Calculated properties

compound  symmetry  functional  remark  formation energy per atom [eV per atom]
cubic TiMo2  Fd-3m  HSE  -  0.01
hexagonal Ta3Nb2CN4  P-6m2  HSE  doubtful: it includes the strain energy of another functional's geometry  -1.09
Ag4AuSn  C2  r2SCAN+SOC  -  -0.02
MgSn2  C2/c  PET-MAD-S 1.6 (machine-learned potential)  doubtful  0.04
trigonal SnSi5C6  P31m  GGA-PBEsol  -  -0.07
ZnHf4InC2  P-6m2  SevenNet-0 (machine-learned potential)  -  -0.69
monoclinic CsK2Au3Br6  C2/m  r2SCAN+SOC  -  -1.10
rhombohedral Sn8S3SeTe4  R-3m  r²SCAN  -  -0.32
tetragonal ScPt5Si  P4/mmm  r²SCAN  -  -1.02
tetragonal WCo2Cu  I4/mmm  r²SCAN  -  0.18
orthorhombic Hf6Mn3Ni2Ir  Immm  DFT-LDA  doubtful: it includes the strain energy of another functional's geometry  -0.41
trigonal HfNbMoN3  P312  r²SCAN  -  -1.10
tetragonal Pd2AuAl  P4/mmm  SG4  -  -0.62
NbNiAs  P-62m  GGA-PBEsol  -  -0.56
tetragonal Hg5S2SeTe2  I-4m2  GGA-PBEsol  -  -0.16
cubic TaNi2In  Fm-3m  GGA-PBEsol  -  -0.21
orthorhombic InGaTeS2  Cmc2_1  PET-OMAD-S+D3(BJ) (machine-learned potential)  -  -0.56
trigonal NbVN  P31m  optB88-vdW  -  -1.03
rhombohedral magnesium hafnate  R3c  WC  -  -3.43
tetragonal Cu2SnSiP4  I-4  r²SCAN  -  -0.11
Heusler MnRh2Ge  Fm-3m  GGA-PBEsol  -  -0.41
trigonal Sb5AlN3P3  P3m1  PET-OMat-S (machine-learned potential)  -  0.23
TiHf2CN2  I4mm  DFT-LDA  -  -1.79
Fe3RuPt8  C2/m  SevenNet-l3i5 (machine-learned potential)  not the ground state; doubtful: it relaxed to a cell whose proportions differ from the given one's by over 8%  -0.06